Formula; System; Functional; Remark; E_bind(H) w.r.t. H_i 5.0 Å into Al0.25Ga0.75N, positive if bound, EF at CBM(Al0.25Ga0.75N) [eV]
V_N–H complex near the Al2O3/Al0.25Ga0.75N(0001) interface; Al2O3/Al0.25Ga0.75N interface 1, gallium-polar (0001) orientation of the Al0.25Ga0.75N, 1.5 Å into the Al0.25Ga0.75N; DFT-r2SCAN; "one site in one model; the defect moves or rebonds away from this site; includes a wider rearrangement of the stack; not checked against measurements"; 1.24